{"formula": "PrCd3", "sg": "No. 166", "case": "(0001) in-plane biaxial strain of +1%", "xc": "LDA", "net magnetic moment [μB per atom]": 0.00}
{"formula": "Zn12GdBe", "sg": "No. 226", "xc": "PBE+U", "net magnetic moment [μB per atom]": 0.51}